Relaxed structures from a DFT study of cyclo[C(O)CH2CH2CCHCH2CH2CH] adsorbed on Pt(111)

They can include metastable forms and reference structures, such as a clean host or a free molecule. Learned potentials proposed many of the starting structures, and made any amorphous part.

A slab (C8H10OPt76), relaxed in rev-vdW-DF2 with the first 38 atoms held:
95
Lattice="12.1874 0 0 -6.0937 10.5546 0 0 0 25" pbc="T T F"
Pt 0 0 6
Pt 4.811 0.555 6
Pt 9.622 1.111 6
Pt 2.245 1.667 6
Pt 7.056 2.222 6
Pt -0.321 2.777 6
Pt 4.49 3.333 6
Pt 9.301 3.889 6
Pt 1.924 4.444 6
Pt 6.735 5 6
Pt -0.641 5.555 6
Pt 4.169 6.111 6
Pt -3.207 6.666 6
Pt 1.604 7.222 6
Pt 6.414 7.777 6
Pt -0.962 8.333 6
Pt 3.849 8.888 6
Pt -3.528 9.444 6
Pt 1.283 9.999 6
Pt 3.207 0.37 8.283
Pt 8.018 0.926 8.283
Pt 0.641 1.481 8.283
Pt 5.452 2.037 8.283
Pt 10.263 2.592 8.283
Pt 2.886 3.148 8.283
Pt 7.697 3.703 8.283
Pt 0.321 4.259 8.283
Pt 5.132 4.814 8.283
Pt -2.245 5.37 8.283
Pt 2.566 5.925 8.283
Pt 7.377 6.481 8.283
Pt 0 7.036 8.283
Pt 4.811 7.592 8.283
Pt -2.566 8.147 8.283
Pt 2.245 8.703 8.283
Pt -5.132 9.258 8.283
Pt -0.321 9.814 8.283
Pt 4.49 10.369 8.283
Pt 6.423 0.728 10.523
Pt 3.857 1.862 10.534
Pt 8.679 2.389 10.529
Pt 1.306 2.975 10.539
Pt 6.101 3.506 10.534
Pt -1.269 4.058 10.532
Pt 8.345 5.169 10.522
Pt 0.978 5.733 10.533
Pt -1.605 6.845 10.527
Pt 0.648 8.512 10.524
Pt 1.608 0.177 10.588
Pt 11.263 1.269 10.587
Pt 3.563 4.665 10.601
Pt 5.78 6.297 10.565
Pt 3.235 7.394 10.572
Pt -4.208 7.957 10.591
Pt 5.453 9.085 10.567
Pt -1.953 9.621 10.556
Pt 2.906 10.165 10.552
Pt 4.847 0.565 12.821
Pt 9.633 1.141 12.834
Pt 2.28 1.704 12.824
Pt 7.081 2.208 12.834
Pt -0.286 2.789 12.83
Pt 9.342 3.874 12.83
Pt 6.804 4.943 12.813
Pt -0.612 5.544 12.826
Pt -3.179 6.619 12.797
Pt 1.596 7.205 12.8
Pt -0.94 8.323 12.812
Pt 1.276 10.009 12.823
Pt 4.529 3.308 12.857
Pt 1.972 4.461 12.855
Pt 6.34 7.767 12.927
Pt 3.776 8.955 12.883
Pt -3.476 9.435 12.885
Pt -6.063 10.534 12.992
Pt 4.255 6.038 13.052
C 5.073 7.271 14.528
C 3.995 8.259 14.829
H 3.06 7.696 15.021
O -3.753 9.001 14.978
C -5.79 10.252 15.077
H 0.974 0.568 15.221
H 6.637 6.02 15.331
H 10.708 0.787 15.437
C -4.961 9.055 15.366
C 5.945 6.801 15.679
C 4.085 9.305 15.934
C 5.109 10.451 15.858
H 3.083 9.755 16.012
C 6.784 7.962 16.323
H 5.304 6.349 16.461
H 7.701 7.521 16.74
H 11.474 0.178 16.895
H 4.217 8.741 16.877
H 6.22 8.42 17.148

A slab (C8H10OPt76), relaxed in rev-vdW-DF2 with the first 38 atoms held:
95
Lattice="12.1874 0 0 -6.0937 10.5546 0 0 0 25" pbc="T T F"
Pt 0 0 6
Pt 4.811 0.555 6
Pt 9.622 1.111 6
Pt 2.245 1.667 6
Pt 7.056 2.222 6
Pt -0.321 2.777 6
Pt 4.49 3.333 6
Pt 9.301 3.889 6
Pt 1.924 4.444 6
Pt 6.735 5 6
Pt -0.641 5.555 6
Pt 4.169 6.111 6
Pt -3.207 6.666 6
Pt 1.604 7.222 6
Pt 6.414 7.777 6
Pt -0.962 8.333 6
Pt 3.849 8.888 6
Pt -3.528 9.444 6
Pt 1.283 9.999 6
Pt 3.207 0.37 8.283
Pt 8.018 0.926 8.283
Pt 0.641 1.481 8.283
Pt 5.452 2.037 8.283
Pt 10.263 2.592 8.283
Pt 2.886 3.148 8.283
Pt 7.697 3.703 8.283
Pt 0.321 4.259 8.283
Pt 5.132 4.814 8.283
Pt -2.245 5.37 8.283
Pt 2.566 5.925 8.283
Pt 7.377 6.481 8.283
Pt 0 7.036 8.283
Pt 4.811 7.592 8.283
Pt -2.566 8.147 8.283
Pt 2.245 8.703 8.283
Pt -5.132 9.258 8.283
Pt -0.321 9.814 8.283
Pt 4.49 10.369 8.283
Pt 1.633 0.162 10.528
Pt 6.42 0.745 10.522
Pt 11.241 1.296 10.525
Pt 3.864 1.831 10.532
Pt 8.679 2.422 10.532
Pt 1.302 2.947 10.517
Pt 6.107 3.521 10.534
Pt 3.55 4.633 10.548
Pt 8.356 5.19 10.53
Pt -4.152 7.952 10.533
Pt 5.46 9.063 10.526
Pt 2.893 10.187 10.517
Pt -1.242 4.107 10.568
Pt 0.983 5.772 10.623
Pt 5.755 6.295 10.572
Pt -1.576 6.857 10.569
Pt 3.18 7.387 10.603
Pt 0.662 8.496 10.602
Pt -1.877 9.59 10.583
Pt 0.053 0.002 12.823
Pt 9.662 1.13 12.816
Pt 2.286 1.632 12.835
Pt 7.093 2.24 12.834
Pt -0.292 2.742 12.82
Pt 4.541 3.296 12.826
Pt 9.333 3.884 12.834
Pt 1.979 4.343 12.776
Pt 6.792 4.986 12.83
Pt -3.193 6.666 12.822
Pt 6.471 7.788 12.833
Pt 3.923 8.921 12.764
Pt -3.498 9.444 12.844
Pt 1.304 10.067 12.774
Pt 4.84 0.566 12.852
Pt -0.645 5.497 12.927
Pt 4.253 6.08 12.922
Pt -0.961 8.388 13.003
Pt 1.62 7.181 13.155
C 0.152 6.396 14.541
H 3.415 8.478 14.769
C -0.606 7.612 14.924
C 2.461 7.935 15
H 0.968 4.497 15.149
O 3.839 5.976 15.121
H 1.561 9.839 15.154
H -1.623 7.347 15.269
C 2.823 6.614 15.515
C 0.657 5.443 15.625
C 1.529 8.891 15.733
C 0.055 8.517 15.957
H -0.533 9.443 16.055
H -0.193 5.207 16.292
C 1.868 5.948 16.464
H 1.984 9.139 16.712
H 2.36 5.087 16.938
H -0.056 7.995 16.928
H 1.546 6.653 17.243

A slab (C8H10OPt76), relaxed in rev-vdW-DF2 with the first 38 atoms held:
95
Lattice="12.1874 0 0 -6.0937 10.5546 0 0 0 25" pbc="T T F"
Pt 0 0 6
Pt 4.811 0.555 6
Pt 9.622 1.111 6
Pt 2.245 1.667 6
Pt 7.056 2.222 6
Pt -0.321 2.777 6
Pt 4.49 3.333 6
Pt 9.301 3.889 6
Pt 1.924 4.444 6
Pt 6.735 5 6
Pt -0.641 5.555 6
Pt 4.169 6.111 6
Pt -3.207 6.666 6
Pt 1.604 7.222 6
Pt 6.414 7.777 6
Pt -0.962 8.333 6
Pt 3.849 8.888 6
Pt -3.528 9.444 6
Pt 1.283 9.999 6
Pt 3.207 0.37 8.283
Pt 8.018 0.926 8.283
Pt 0.641 1.481 8.283
Pt 5.452 2.037 8.283
Pt 10.263 2.592 8.283
Pt 2.886 3.148 8.283
Pt 7.697 3.703 8.283
Pt 0.321 4.259 8.283
Pt 5.132 4.814 8.283
Pt -2.245 5.37 8.283
Pt 2.566 5.925 8.283
Pt 7.377 6.481 8.283
Pt 0 7.036 8.283
Pt 4.811 7.592 8.283
Pt -2.566 8.147 8.283
Pt 2.245 8.703 8.283
Pt -5.132 9.258 8.283
Pt -0.321 9.814 8.283
Pt 4.49 10.369 8.283
Pt 6.414 0.733 10.521
Pt 11.226 1.278 10.543
Pt 8.659 2.406 10.525
Pt 6.094 3.521 10.529
Pt -1.276 4.061 10.524
Pt 3.544 4.623 10.544
Pt 0.982 5.716 10.535
Pt -1.606 6.846 10.55
Pt 3.223 7.396 10.534
Pt 0.65 8.504 10.524
Pt 2.893 10.171 10.532
Pt 1.597 0.198 10.553
Pt 3.838 1.849 10.569
Pt 1.308 2.929 10.587
Pt 8.351 5.209 10.571
Pt 5.796 6.325 10.577
Pt -4.159 7.98 10.587
Pt 5.478 9.063 10.592
Pt -1.948 9.624 10.567
Pt 4.877 0.563 12.81
Pt 9.596 1.117 12.824
Pt 7.071 2.222 12.831
Pt -0.321 2.801 12.813
Pt 9.309 3.864 12.828
Pt 6.734 4.966 12.825
Pt -0.602 5.542 12.81
Pt 4.171 6.098 12.835
Pt 1.624 7.207 12.829
Pt -0.92 8.339 12.8
Pt 3.824 8.867 12.829
Pt 1.292 9.994 12.829
Pt 12.082 0.023 12.888
Pt 4.514 3.337 12.854
Pt 1.944 4.415 12.85
Pt -3.169 6.647 12.884
Pt -3.597 9.515 12.917
Pt 6.446 7.77 12.997
Pt 2.319 1.658 13.054
C 2.02 0.203 14.534
C 0.56 0.32 14.835
H 0.342 1.386 15.042
O -3.042 7.138 14.977
C 6.836 7.758 15.085
H 6.658 6.674 15.224
H -2.09 10.46 15.326
C -3.913 7.971 15.377
H 4.82 8.314 15.441
C -3.133 10.444 15.681
C 5.808 8.562 15.863
C 5.946 10.092 15.936
H 4.932 10.518 16.01
C -3.417 9.043 16.332
H 2.866 0.669 16.46
H -2.472 8.673 16.755
H 5.785 8.174 16.901
H -5.743 10.382 16.882
H -4.14 9.151 17.153
